DFT results

Q: What does PBEsol give for Sb_P in zinc-blende boron phosphide (charge state q = 0)?
A: The onsite force constant Φii of the antimony atom along any direction is 22.4 eV/Å².

Q: What does r2SCAN give for Sb_As in cubic boron arsenide in F-43m (charge state q = 0)?
A: The onsite force constant Φii of the antimony atom along any direction is 20.9 eV/Å².